First-principles data

clean p(2×2) Ge(100) with tilted (buckled) surface dimers and adsorbed CF, associative (non-dissociative) adsorption at 0.78 nm⁻²
functional: r2SCAN+rVV10
remark: at best metastable, as a reacted form is lower in r2SCAN+rVV10
shortest bond from adsorbate C to surface Ge: 2.02 Å
maximum adsorption-induced C–F bond length change: 0.080 Å